{"formula": "Ra3In2O5F2", "sg": "I4/mmm", "xc": "r²SCAN", "energy spacing of the two uppermost valence bands [eV]": 0.00}
{"formula": "C11H12O5", "sg": "P1", "xc": "r2SCAN+rVV10", "nearest-neighbour bond length d(H–O) [angstrom]": 1.01, "nearest-neighbour bond length d(C–H) [angstrom]": 1.08, "nearest-neighbour bond length d(C–O) [angstrom]": 1.23, "NN C–C separation [angstrom]": 1.39}
{"formula": "hexagonal AgLuPb", "sg": "P-62m", "xc": "r²SCAN", "average partial charge on lutetium by Bader partitioning [e]": 1.58, "average partial charge on silver by Bader partitioning [e]": -0.45, "average partial charge on lead by Bader partitioning [e]": -1.13}
{"formula": "orthorhombic AlRh2Sr2", "sg": "Immm", "xc": "r²SCAN", "bulk elastic modulus [GPa]": 59}
{"formula": "PbGdAgS3", "sg": "C2/m", "xc": "r²SCAN", "principal component of the electric field gradient at the silver site [×10²¹ V/m²]": -5.99, "electric field gradient asymmetry η at the silver nucleus": 0.10, "principal component of the electric field gradient at the lead site [×10²¹ V/m²]": 12.8, "electric field gradient asymmetry η at the lead nucleus": 0.09, "principal component of the electric field gradient at the gadolinium site [×10²¹ V/m²]": 1.89, "electric field gradient asymmetry η at the gadolinium nucleus": 0.28}
{"formula": "orthorhombic Bi3PdSr2", "sg": "Pmm2", "xc": "r2SCAN+rVV10", "ρλ figure of merit along the worst transport axis [×10⁻¹⁶ Ω m²]": 48.0}
{"formula": "Sc2Zn3Al3", "sg": "Pmmm", "xc": "r²SCAN", "average Bader volume per Sc atom [Å3]": 11.4, "average Bader volume per Zn atom [Å3]": 18.8, "average Bader volume per Al atom [Å3]": 18.0}
{"formula": "trigonal Cl6SnV", "sg": "P-31c", "xc": "r2SCAN+U+rVV10", "average partial charge on tin by Bader partitioning [e]": 2.08, "average partial charge on vanadium by Bader partitioning [e]": 1.49, "average partial charge on chlorine by Bader partitioning [e]": -0.59}